* 1 ML H(fcc)/Ru(0001), Hf atom (in C11H24HfN3, which has no bond to the surface; bonded to 3 N and 5 C) of reacted HfCp(NMe2)3 (turned into C11H24HfN3 (with H from the slab, with no bond to the surface)), coverage = 0.99/nm2: RPBE ΔSCF on r2SCAN+rVV10 geometries (remark: not checked against measurements; other products may be lower; the hole is probably overscreened in this small cell; a charge-transfer final state, so the main line may lie higher; less sure for a transition metal in a compound) core-level Hf 4f7/2 binding-energy shift (relative to Hf bonded to 3 N and 5 C in gaseous HfCp(NMe2)3, after adding the adsorbate-free surface's work function) 1.01 eV
* Si(100)-(2×1), with one F on each dimer atom, Hf atom (bonded to 4 Cl, and to F of the surface) of intact adsorbed HfCl4, coverage 0.85 per nm²: r2SCAN ΔSCF on r2SCAN+rVV10 geometries (remark: not checked against measurements; at best metastable, as a reacted form is lower; less sure, as electrons probably drifted into a level that the hole pulls down; less sure for a transition metal in a compound) Hf 4f7/2 XPS peak shift in binding energy, referenced to Hf with 4 bonded Cl neighbours in HfCl4 vapour -0.92 eV, final-state component ΔE_final of the Hf 4f7/2 shift from Hf bonded to 4 Cl in HfCl4 gas -1.32 eV
* α-cristobalite SiO2(101) with 4.9 Q³ silanols/nm², Hf atom (in BCl3HHfO2; bonded to 2 O and 3 Cl, and to O of the surface) of the adsorbed product of the step B-O-H* + HfCl4 → B-O-HfCl3* + HCl (earlier: BCl3 binds at O-H and loses Cl as HCl, then H2O replaces the grafted group's Cl with OH, releasing HCl (twice)), coverage = 0.61/nm2: PBEsol ΔSCF on r2SCAN+rVV10 geometries (remark: not checked against measurements; the product may have lower forms; less sure for a transition metal in a compound) Hf 4f7/2 XPS peak shift in binding energy, referenced to Hf with 4 bonded Cl neighbours in HfCl4 vapour -1.34 eV
* hydroxylated (0001) surface of α-Al2O3 with a bridging OH density of 15.3 nm⁻², Hf atom (in ClHf; bonded to Cl, and to 3 O of the surface) of the adsorbed product of the step O-H* + (O)2HfCl2* → (O)3HfCl* + HCl (earlier: HfCl4 binds at O-H and loses Cl as HCl, then the grafted group loses Cl as HCl to another O-H), coverage = 0.73/nm2: PBEsol ΔSCF on r2SCAN+rVV10 geometries (remark: not checked against measurements; the product may have lower forms; less sure for a transition metal in a compound) Hf 4f7/2 XPS peak shift in binding energy, referenced to Hf with 4 bonded Cl neighbours in HfCl4 vapour -4.02 eV
* hydroxyl-covered monoclinic HfO2(-111) with OH densities of 2.3 nm⁻² (terminal) and 2.3 nm⁻² (bridging), surface Hf atom (bonded to 6 O, and to O of the adsorbate; 1.6 Å below the adsorbate-free surface's top heavy atom) beside the adsorbed product of the step O-SiMe2(NMe2)* + H2O → O-SiMe2(OH)* + HNMe2 (earlier: SiMe2(NMe2)2 binds at O-H and loses NMe2 as HNMe2), coverage = 0.76/nm2: r2SCAN ΔSCF on r2SCAN+rVV10 geometries (remark: its lab check passed, but had no case like this; the product may have lower forms; less sure for a transition metal in a compound) Hf 4f7/2 chemical shift referenced to the substrate's own Hf 4f7/2 line 0.25 eV, initial-state Hf 4f7/2 chemical shift referenced to the substrate signal 0.11 eV, final-state relaxation term in BE(Hf 4f7/2) − BE(substrate Hf 4f7/2) 0.14 eV
* (111)-oriented TiN with O on every N site of the next growth layer and H attached to one of every three such O atoms, Hf atom (bonded to 4 Cl, and to O of the surface) of intact adsorbed HfCl4, coverage = 1.08/nm2: PBEsol ΔSCF on r2SCAN+rVV10 geometries (remark: not checked against measurements; an idealized termination; less sure for a transition metal in a compound) Hf 4f7/2 binding energy shift relative to Hf bonded to 4 Cl in gas-phase HfCl4, with the work function of the adsorbate-free surface added -3.81 eV
* clean m-ZrO2(-111), Hf atom (in Cl2Hf; bonded to 2 Cl, and to 3 O of the surface) of the adsorbed product of the step HfCl3* → HfCl2* + Cl* (earlier: HfCl4 dissociates at its bond to Cl), coverage = 0.75/nm2: r2SCAN ΔSCF on r2SCAN+rVV10 geometries (remark: not checked against measurements; the product may have lower forms; less sure for a transition metal in a compound) Hf 4f7/2 XPS peak shift in binding energy, referenced to Hf with 4 bonded Cl neighbours in HfCl4 vapour -2.34 eV, Hf 4f7/2 BE shift, initial-state part (reference: Hf bonded to 4 Cl in gas-phase HfCl4) -1.13 eV, final-state component ΔE_final of the Hf 4f7/2 shift from Hf bonded to 4 Cl in HfCl4 gas -1.21 eV
* β-Si3N4(0001) (6.0 NH2/nm², 6.0 NH/nm²), Hf atom (in C7H14HfN3; bonded to 3 N and 5 C, and to N of the surface) of the adsorbed product of the step N-Hf(C5H5)(NMe2)2* + N2H4 → N-Hf(C5H5)(NMe2)(NHNH2)* + HNMe2 (earlier: HfCp(NMe2)3 binds at N-H and loses NMe2 as HNMe2), coverage = 0.67/nm2: HSE06 ΔSCF on r2SCAN+rVV10 geometries (remark: not checked against measurements; the product may have lower forms; less sure for a transition metal in a compound) Hf 4f7/2 CLS (reference: Hf coordinated to 3 N and 5 C in a free CpHf(NMe2)3 molecule) -0.78 eV
* bare Al(111), Hf atom (in Cl3Hf; bonded to 3 Cl, and to 3 Al of the surface) of the adsorbed product of the step HfCl4 → HfCl3* + Cl*, coverage 0.91 per nm²: r2SCAN ΔSCF on r2SCAN+rVV10 geometries (remark: not checked against measurements; the product may have lower forms; less sure for a transition metal in a compound) Hf 4f7/2 binding energy shift relative to Hf bonded to 4 Cl in gas-phase HfCl4, with the work function of the adsorbate-free surface added -4.33 eV, initial-state contribution to ΔCEBE(Hf 4f7/2) w.r.t. Hf bonded to 4 Cl in an isolated HfCl4 molecule, with the work function φ of the adsorbate-free slab added -1.27 eV, core-hole screening part of ΔEB(Hf 4f7/2) relative to Hf coordinated by 4 Cl in HfCl4(g), with the adsorbate-free work function Φ added -3.06 eV
* Mo(110), with half a layer of O in threefold hollows (2×1), Hf atom (bonded to 4 I, and to 2 O of the surface) of intact adsorbed HfI4, coverage 0.89 per nm²: PBEsol ΔSCF on r2SCAN+rVV10 geometries (remark: not checked against measurements; less sure for a transition metal in a compound) Hf 4f7/2 binding energy shift relative to Hf bonded to 4 I in gas-phase HfI4, with the work function of the adsorbate-free surface added -1.93 eV
* bare Cu(111), Hf atom (in Cl3Hf; bonded to 3 Cl, and to Cu of the surface) of the adsorbed product of the step HfCl4 → HfCl3* + Cl*, coverage 1.14 per nm²: PBEsol ΔSCF on r2SCAN+rVV10 geometries (remark: not checked against measurements; the product may have lower forms; less sure for a transition metal in a compound) Hf 4f7/2 binding energy shift relative to Hf bonded to 4 Cl in gas-phase HfCl4, with the work function of the adsorbate-free surface added -3.09 eV